Computed values

Compound	Case	Method	Remark	Fermi level position above the GaAs VBM where the stable charge state changes between +2 and +1 [eV]	Fermi level position above the GaAs VBM where the stable charge state changes between +1 and 0 [eV]
As on Ga's site near the interface of Al2O3 on As-terminated GaAs(001)	5.2 Å into the GaAs from interface 2, the lower As-terminated (001) face of GaAs against Al2O3, at a site bonded to 4 As	r²SCAN	one site in one model; the same calculation in HSE06 missed its lab check	0.06	0.39